crystal	symmetry	theory	quadrupole coupling size (N) [MHz]	highest NQR line (N) [MHz]	field gradient Vzz (Cl) [×10²¹ V/m²]	field gradient's asymmetry (Cl)	quadrupole coupling size (Cl) [MHz]	highest NQR line (Cl) [MHz]
ZnN2H6Cl	C2/c, No. 15	r²SCAN+rVV10	2.16	1.68	-4.15	0.28	8.21	4.15